DFT results

Crystal  Space group  Case  Theory  Remark  Result
[Co(H2PO2)(H2O)5]+ in water  -  octahedral, quartet, ligand bound by 1 O; ligand, in any protonation state: hypophosphite  ωB97M-V/SMD//B3LYP-D4 with no outer waters  -  Wiberg bond order from Co to the ligand's O 0.21; lowest Wiberg bond order from Co to water 0.15; highest Wiberg bond order from Co to water 0.16
clean monoclinic HfO2(-111) surface  -  N atom (bonded to 2 C, and to Hf of the surface) of intact adsorbed pyridine, coverage 0.76 per nm²  r2SCAN ΔSCF on r2SCAN+rVV10 geometries  not checked against measurements  core-level N 1s binding-energy shift (relative to N bonded to 2 C in gaseous pyridine) 0.72 eV; initial-state part of the N 1s shift (relative to N bonded to 2 C in gaseous pyridine) 2.17 eV; final-state (screening) part of the N 1s shift (relative to N bonded to 2 C in gaseous pyridine) -1.45 eV
surface reaction Mo(CH2CHCH2)_ads → Mo(CH2CHCH)_ads + H_ads on single-crystal Mo(110)  -  -  harmonic transition-state theory on r2SCAN+rVV10//rev-vdW-DF2  the same calculation in rev-vdW-DF2 missed its lab check on barriers  log10 of the forward rate constant in s⁻¹ (200 °C) 5.0; log10 of the forward rate constant in s⁻¹ (300 °C) 6.5; log10 of the forward rate constant in s⁻¹ (400 °C) 7.5; log10 of the backward rate constant in s⁻¹ (300 °C, per site at unit coverages) 2.9
non-crystalline In–Ga–Zn oxide with [In]:[Ga]:[Zn] = 1:2:1  -  O atom (of a hydroxyl; neighbours Ga at 1.87 Å (which has 4 O), In at 2.21 Å (6 O), Zn at 2.30 Å (5 O); H at 0.977 Å; 0.98 Å from the defect) at interstitial H (charge +1; as a hydroxyl; nearest metals Ga at 2.4 Å, Zn at 2.7 Å, In at 2.7 Å, Ga at 2.8 Å and In at 3.0 Å)  r2SCAN with a full core hole  such values missed their lab check; a learned potential made the glass  shift of the onset of the O K-edge absorption (relative to the same atom without the defect) 2.29 eV; shift of the centroid of the O K-edge absorption (relative to the same atom without the defect) 0.85 eV
unmodified copper (111)  -  ordered monolayer of the thiol C11H24S (R-SH → RS* + ½ H2, R = undecyl), 4.55 molecules per nm², 1 per cell  optB88-vdW on rev-vdW-DF2 geometries  not checked against measurements; noisy by about 0.05 eV  work function of the uncoated surface 5.09 eV
indium gallium zinc oxide  R3m, no. 160  substitutional Pt impurity at the Zn site, with the pure elements as reservoirs  HSE06  a hybrid suits this metal reservoir poorly; not checked against measurements  formation energy with Fermi level in mid gap 3.84 eV; most stable charge with Fermi level in mid gap 1 e; formation energy with Fermi level at valence band top (charge +3) 0.80 eV; formation energy with Fermi level at valence band top (charge +2) 1.10 eV; formation energy with Fermi level at valence band top (charge +1) 2.33 eV; formation energy with Fermi level at valence band top (charge 0) 4.46 eV
(100) face of cubic TaN carrying 2.6 adsorbed chlorine atoms per nm², with no adsorbates beforehand  -  reaction HCl(g) → Cl(surface) + 1/2 H2(g), 0.77 nm² cell  r2SCAN+rVV10  not checked against measurements; the starting surface has a lower form  mean reaction energy (from zero up to this coverage) -2.12 eV
gaseous SiH2FBr  -  name: bromofluorosilane  B2GP-PLYP-D3(BJ)//ωB97X-D3(BJ)  not checked against measurements  adiabatic electron affinity 0.05 eV; anion vertical detachment energy 2.35 eV
CH3CHOH on Ru(0001) precovered with 1.3 ethylbenzene molecules per nm²  -  1.59 nm² cell, PhEt: ethylbenzene  RPBE//rev-vdW-DF2  the same calculation in rev-vdW-DF2 missed its lab check on clean surfaces  formation energy (against CH4(g), H2O(g) and H2(g)) 2.68 eV
SrF2(111)  -  top Sr atom (originally bonded to 7 F) carrying 1 py (py = pyridine), 1.29 nm² cell  r2SCAN+rVV10  -  Bader charge of the Sr atom 1.72 e; total Bader charge of the ligands 0.02 e; outward displacement of the Sr atom 0.09 Å; length of the Sr atom's shortest bond to the surface 2.51 Å; number of the Sr atom's remaining bonds to the surface 7
WC  P-6m2  WC-type structure, in shear on (0001) along [1-100], other stresses relaxed  PBEsol  -  true shear stress (at 1.4% shear strain) 4.49 GPa; true shear stress (at 3.5% shear strain) 11.1 GPa; true shear stress (at 7% shear strain) 21.6 GPa; true shear stress (at 10.5% shear strain) 30.6 GPa; true shear stress (at 12.2% shear strain) 34.0 GPa; true shear stress (at 14% shear strain) 36.2 GPa
otherwise H-covered Si(001) with a (2×1) reconstruction  -  reaction Ge2H6(g) → GeH3* + GeH3* (dissociative adsorption; GeH3 goes to the Si atom and GeH3 to the As atom) at the two atoms of one dimer (bare Si and bare As), 2.36 nm² cell  transition-state theory on HSE06-D3(BJ)//r2SCAN+rVV10  r2SCAN+rVV10 missed its lab check on barriers  log10 of the rate constant of crossing the barrier in s⁻¹ (from the adsorbed state, 800 °C) 9.5; log10 of the rate constant of crossing the barrier in s⁻¹ (from the adsorbed state, 1000 °C) 10.0